Simulation summary

With r²SCAN+rVV10 shifted to the HSE06 gap, we obtain for ordered K0.5Li0.5NpCl4 (space group P-1) a 589 nm refractive index along an indicatrix axis inclined at 36° to a of 1.70, a refractive index n at 43° from [010] (λ = 589 nm) of 1.76 and a n(589 nm) at 18° from c of 1.83. With r²SCAN shifted to the HSE06 gap, we obtain for Na4SiS4 (space group P-421c) an ordinary-ray index of refraction at a wavelength of 589 nm of 2.00 and a refractive index n in the crystallographic c direction at λ = 589 nm of 1.99. Calculations on MgFeV(P2O7)2 (space group P1) with r²SCAN+U shifted to the HSE06 gap yield a refractive index n at 50° from [010] (λ = 589 nm) of 1.69, a n(589 nm) at 44° from c of 1.76 and a 589 nm refractive index along an indicatrix axis inclined at 42° to a of 1.78. Calculations on Ca2PbSi3O9 (space group P-1) with r²SCAN shifted to the HSE06 gap + spin-orbit coupling yield a refractive index n at 34° from [010] (λ = 589 nm) of 1.79, a n(589 nm) at 8° from c of 1.79 and a 589 nm refractive index along an indicatrix axis inclined at 45° to a of 1.82. With r²SCAN+rVV10 shifted to the HSE06 gap, we obtain for K2SrSnSe4 (space group I-42m) an ordinary-ray index of refraction at a wavelength of 589 nm of 2.44 and a refractive index n in the crystallographic c direction at λ = 589 nm of 2.50. Calculations on Hg2P3Cl (space group C2/c) with r²SCAN shifted to the HSE06 gap yield a 589 nm refractive index along an indicatrix axis inclined at 40° to a of 3.56, a refractive index at 589 nm for light polarized along b of 3.64 and a n(589 nm) at 32° from c of 3.87. With r²SCAN shifted to the HSE06 gap, we obtain for Mg2C3 (space group C2/m) a refractive index at 589 nm for light polarized along b of 2.26, a 589 nm refractive index along an indicatrix axis inclined at 25° to a of 2.40 and a n(589 nm) at 39° from c of 3.66. Calculations on Bi2AlS4Br (space group C2/m) with r²SCAN+rVV10 shifted to the HSE06 gap yield a refractive index n in the crystallographic c direction at λ = 589 nm of 3.00, a refractive index at 589 nm for light polarized along b of 3.25 and a refractive index along a* (λ = 589 nm) of 3.26. With r²SCAN+U+rVV10 shifted to the HSE06 gap, we obtain for Tl2GaTiBr6 (space group P-1) a refractive index n at 21° from [010] (λ = 589 nm) of 2.31, a n(589 nm) at 48° from c of 2.38 and an index of refraction at 589 nm approximately perpendicular to the bc-plane of 2.41. With r²SCAN+rVV10 shifted to the HSE06 gap, we obtain for LiAgSnCl4 (space group Imma) a refractive index along the a axis at 589 nm of 2.04, a refractive index at 589 nm for light polarized along b of 2.05 and a refractive index n in the crystallographic c direction at λ = 589 nm of 2.05. With r²SCAN+rVV10 shifted to the HSE06 gap, we obtain for CuH3IO6·H2O (space group P212121) a refractive index along the a axis at 589 nm of 1.80, a refractive index at 589 nm for light polarized along b of 1.71 and a refractive index n in the crystallographic c direction at λ = 589 nm of 1.85. With r²SCAN shifted to the HSE06 gap, we obtain for La4VOSe6 (space group P63mc) an ordinary-ray index of refraction at a wavelength of 589 nm of 2.75 and a refractive index n in the crystallographic c direction at λ = 589 nm of 2.82. Calculations on TlYMnSe3 (space group Cmcm) with r²SCAN+rVV10 shifted to the HSE06 gap yield a refractive index along the a axis at 589 nm of 2.93, a refractive index at 589 nm for light polarized along b of 2.79 and a refractive index n in the crystallographic c direction at λ = 589 nm of 2.94. With r²SCAN+rVV10 shifted to the HSE06 gap, we obtain for AlSe (space group R-3m) an ordinary-ray index of refraction at a wavelength of 589 nm of 2.67 and a refractive index n in the crystallographic c direction at λ = 589 nm of 2.58. Calculations on Rb3Ac2UTe6 (space group C2/m) with r²SCAN+rVV10 shifted to the HSE06 gap yield a refractive index at 589 nm approximately along c* of 2.30, a refractive index at 589 nm for light polarized along b of 2.34 and a 589 nm refractive index along an indicatrix axis inclined at 4° to a of 2.35. Calculations on Hg2RuBr8 (space group P-1) with r²SCAN+rVV10 shifted to the HSE06 gap yield a 589 nm refractive index along an indicatrix axis inclined at 45° to a of 1.39, a 589 nm refractive index along an indicatrix axis inclined at 47° to a of 2.16 and a n(589 nm) at 55° from c of 2.58.